{"compound": "monoclinic hafnium(IV) oxide", "space_group": "#14", "system": "Sc_Hf-Si_Hf pair, charge 0, spin 1/2, about C1 symmetry, nucleus: O with 1 O at 2.10 Å and 3 Hf at 2.10 to 2.16 Å, 2.1 Å from the atom with the most spin", "method": "DD-PBE0 on HSE06 geometries", "remark": "a lower, rearranged state exists", "¹⁷O isotropic hyperfine coupling constant [MHz]": -75.1, "¹⁷O anisotropic HFCC A_aniso (A∥ = A_iso + 2A_aniso) [MHz]": -74.7, "C_Q(¹⁷O) [MHz]": -6.00, "local spin population from Voronoi analysis [electrons]": 0.451}